DFT results

GGA-PBEsol run on Sr2CaI6 (P-62m, #189) (remark: doubtful: the cell and its end members may not have kept one structure) finished: energy of mixing from SrI2 and CaI2 in the P-62m structure = -9.383 meV/atom